{"formula": "CsSrCl3", "sg": "Cm", "case": "-1.5% uniaxial strain along [100]", "xc": "GGA-PBEsol", "remark": "doubtful", "hole effective mass (harmonic mean over directions) [m₀]": 2.135}
{"formula": "In₂GeHfO₇", "sg": "#8", "xc": "GGA-PBE", "remark": "doubtful", "hole effective mass (harmonic mean over directions) [m₀]": 3.745}
{"formula": "SnCl₄", "sg": "#13", "xc": "PBE+D3(BJ)", "remark": "doubtful", "hole effective mass (harmonic mean over directions) [m₀]": 2.018}
{"formula": "MoO₃", "sg": "#40", "xc": "PBE+D3(BJ)", "remark": "doubtful", "hole effective mass (harmonic mean over directions) [m₀]": 2.887}
{"formula": "B-Ta₂O₅", "xc": "r²SCAN", "hole effective mass (harmonic mean over directions) [m₀]": 3.896}
{"formula": "GeSi2", "sg": "Cm", "case": "at 2 GPa", "xc": "GFN1-xTB (tight binding)", "remark": "doubtful: the gap is so narrow that the bands may be inverted", "hole effective mass (harmonic mean over directions) [m₀]": 0.274}
{"formula": "InAl₃PAs₃", "sg": "#6", "xc": "PBE+D4", "hole effective mass (harmonic mean over directions) [m₀]": 0.238}
{"formula": "As₂Te₃", "case": "sheet, +1.2% biaxial strain in its plane", "xc": "r²SCAN", "hole effective mass (harmonic mean over directions) [m₀]": 0.291, "ΔE vs. the undeformed cell [meV atom⁻¹]": 1.640, "mean in-plane stress (σxx + σyy)/2 (negative in compression) [N/m]": 0.542}
{"formula": "In4Se3S", "sg": "P3m1", "xc": "PBE+D3(BJ)", "hole effective mass (harmonic mean over directions) [m₀]": 0.159}
{"formula": "SiO₂", "sg": "#15", "case": "-4.5% uniaxial strain along [010]", "xc": "PBE+D3(BJ)", "remark": "doubtful", "hole effective mass (harmonic mean over directions) [m₀]": 3.581}
{"formula": "ScInAlN3", "sg": "C2/m", "xc": "vdW-DF2", "remark": "doubtful", "hole effective mass (harmonic mean over directions) [m₀]": 0.575}
{"formula": "SnC", "sg": "P63mc", "xc": "GGA-PBE", "hole effective mass (harmonic mean over directions) [m₀]": 0.177}
{"formula": "Zn₂SO₄", "sg": "#13", "case": "+0.75% biaxial strain in the (001) plane", "xc": "PBE+D3(BJ)", "hole effective mass (harmonic mean over directions) [m₀]": 0.674, "ΔE vs. the undeformed cell [meV atom⁻¹]": 0.233, "average in-plane stress (tensile positive) [GPa]": 0.587}
{"formula": "In2Ga2AlP5", "sg": "R3m", "case": "-3.6% biaxial strain in the (0001) plane, other dimensions held", "xc": "r²SCAN", "hole effective mass (harmonic mean over directions) [m₀]": 0.322, "ΔE vs. the undeformed cell [meV atom⁻¹]": 38.67, "average in-plane stress (tensile positive) [GPa]": -8.159}
{"formula": "Pb2ZrTiO6", "sg": "R3m", "case": "+0.5% biaxial strain in the (0001) plane", "xc": "GGA-PBE", "hole effective mass (harmonic mean over directions) [m₀]": 0.704, "ΔE vs. the undeformed cell [meV atom⁻¹]": 0.577, "average in-plane stress (tensile positive) [GPa]": 1.322}
{"formula": "GaAlP₂", "sg": "#8", "case": "+2.4% uniaxial strain along [010], other dimensions held", "xc": "mBJ", "hole effective mass (harmonic mean over directions) [m₀]": 0.438}